compound  space group  method  highest vibration at Γ, without the longitudinal shift [cm⁻¹]  strongest Raman line between 120 and 400 cm⁻¹ [cm⁻¹]  scattering efficiency of the strongest Raman line between 120 and 400 cm⁻¹ [10⁻⁹ per cm and steradian]  share of the strongest Raman line between 120 and 400 cm⁻¹ in the spectrum's area [%]  scattering efficiency of all the Raman lines between 120 and 400 cm⁻¹, longitudinal ones aside [10⁻⁹ per cm and steradian]
Si₂OS₃  P-31m, trigonal  r2SCAN+rVV10  1164  304  599.1  53  967.4